Computed values

LaCo2Ni3 in Pmma, #51; DFT-r2SCAN; mass per unit volume: 8.33 g/cm^3; energy above the convex hull of competing phases: 93 meV atom⁻¹; energy of cohesion: 4.64 eV/atom; N(E_F): 0.62 per eV per atom
Ti3MoN5 in C2/m, #12; DFT-r2SCAN; mass per unit volume: 5.81 g/cm^3; energy of cohesion: 6.32 eV/atom; N(E_F): 0.21 per eV per atom
SrP in P-62m, #189; r2SCAN+rVV10; mass per unit volume: 3.50 g/cm^3; energy above the convex hull of competing phases: -19 meV atom⁻¹; energy of cohesion: 4.00 eV/atom
AgMnFeO4 in P2/c, #13; r2SCAN+U; mass per unit volume: 5.07 g/cm^3
Al2Ge in Immm; DFT-r2SCAN; mass per unit volume: 4.20 g/cm^3; energy above the convex hull of competing phases: 211 meV atom⁻¹; energy of cohesion: 3.48 eV/atom; N(E_F): 0.38 per eV per atom
MnTaNb2S6 in P-3m1, #164; r2SCAN+rVV10; mass per unit volume: 5.33 g/cm^3; energy above the convex hull of competing phases: 175 meV atom⁻¹; energy of cohesion: 5.53 eV/atom; N(E_F): 0.20 per eV per atom
AgAs3 in I-42d, #122; r2SCAN+rVV10; mass per unit volume: 5.72 g/cm^3; energy above the convex hull of competing phases: 187 meV atom⁻¹; energy of cohesion: 2.90 eV/atom; N(E_F): 0.03 per eV per atom
half-Heusler HfIrAs in F-43m; DFT-r2SCAN; mass per unit volume: 13.10 g/cm^3; energy above the convex hull of competing phases: -53 meV atom⁻¹; energy of cohesion: 6.48 eV/atom; N(E_F): 0.00 per eV per atom
MgWMo2Se6 in P-1, #2, without spin polarization; r2SCAN+rVV10; mass per unit volume: 7.15 g/cm^3; energy of cohesion: 4.57 eV/atom; N(E_F): 0.107 per eV per atom
CO2 in P42/mnm; optB86b-vdW; mass per unit volume: 1.68 g/cm^3 [observed: CO2 (cubic, Pa-3): density 1.56 g/cm³ (194 K)]
YBiSnO6 in Pna2_1, #33; r2SCAN+rVV10; mass per unit volume: 7.31 g/cm^3; energy above the convex hull of competing phases: 29 meV atom⁻¹; energy of cohesion: 5.20 eV/atom
Ge2As2Te5 in P-3m1, #164; vdW-DF3-opt2; mass per unit volume: 6.28 g/cm^3; energy above the convex hull of competing phases: 11 meV atom⁻¹ [observed: density 6.3 g/cm³ (trigonal, X-ray density)]